Simulation summary

r²SCAN predicts that Y₃PdZn₂ (P4/mmm) (under uniaxial strain of -2.4% in the [001] direction) has a strain averaged over the two transverse directions of 0.761 %.
r²SCAN predicts that Pd₁₀Au₂SeS (I4/mmm) (under uniaxial strain of -1% in the [001] direction) has a strain averaged over the two transverse directions of 0.390 %.
GGA-PBEsol predicts that Hf₅Mn₄Cu (P4/mmm) (under uniaxial strain of -1.2% in the [110] direction) has a strain averaged over the two transverse directions of 0.460 %.
r²SCAN predicts that MgZnMo₂N₄ (P3̄m1) (under uniaxial strain of -2.4% in the [0001] direction) has a strain averaged over the two transverse directions of 0.333 %.
GGA-PBEsol predicts that Co₃Pt₄Cu₅ (P3m1) (under uniaxial strain of +0.75% in the [112̄0] direction) has a strain averaged over the two transverse directions of -0.227 %.
r²SCAN gives Ti₄Mn₃Fe (I4/mmm) (under uniaxial strain of -1.6% in the [001] direction) a strain averaged over the two transverse directions of 0.394 %.
GGA-PBEsol predicts that TiCo₈ (I4/mmm) (under uniaxial strain of -2.4% in the [001] direction) has a strain averaged over the two transverse directions of 0.956 %.
r²SCAN predicts that AgCu (R3̄m) (under uniaxial strain of -0.75% in the [0001] direction) has a strain averaged over the two transverse directions of 0.225 %.